Simulation summary

DFT (PBEsol) gives PrNiGe (P63/mmc) an electronic density of states near the Fermi level (within about 0.2 eV) of 2.693 states/eV per atom, a spin polarisation in the vicinity of the Fermi level of 57.09 % and a largest atomic spin magnetic moment of 1.729 μB. LDA+SOC predicts that hexagonal Fe4ZnGaN2 (P-6m2) has an electronic density of states near the Fermi level (within about 0.2 eV) of 1.187 states/eV per atom, a largest atomic spin magnetic moment of 1.025 μB and a largest absolute orbital contribution to an atom's magnetic moment of 0.011 μB. DFT (r2SCAN) predicts that tetragonal Zr5WZn2 (I4/mmm) (lattice fixed to that of Ti5WZn2) has an electronic density of states near the Fermi level (within about 0.2 eV) of 0.794 states/eV per atom. DFT (r2SCAN) predicts that orthorhombic Mn5Co (Pmmm) has an electronic density of states near the Fermi level (within about 0.2 eV) of 0.917 states/eV per atom.